Calculated properties

Cu2In3 [P-3m1] by WC (remark: doubtful: it includes the strain energy of another functional's geometry) -> formation energy 0.02 eV/atom
ordered Si₀.₅Ge₀.₅Cl₂ [Pmn2₁] by LDA -> volume 25.6 Å³/atom
Si₅CGe₄ [I4̄m2] by GFN1-xTB (tight binding) -> theoretical smallest direct gap 0.245 eV
PbCd₃Se₄ [Cm] by r²SCANh -> volume 29.3 Å³/atom
MoGe₂C₃ [P3m1], on the lattice of MoSi2C3 by HSE06 -> lowest optical phonon at the zone centre (negative if imaginary) 91.95 cm⁻¹
wurtzite-derived Mg₂SbN₃, -1.6% uniaxial strain along [001] by PBEsol (remark: without LO-TO splitting) -> highest zone-center phonon frequency 736 cm-1
ordered Cd₀.₇₅Hg₀.₂₅Se [R3m] by SevenNet-0 (machine-learned potential) -> volume 30.2 Å³/atom
Hf₂Ti₂O [P4/mmm] by PBEsol+U -> volume 16.2 Å³/atom